First-principles data

[a learned potential, Reuss's bound at 300 K, on a structure that the potential relaxed and DFT didn't] Pt2AlTaO8 (Immm): Reuss bulk modulus at 300 K from a machine-learning interatomic potential = 250.9 GPa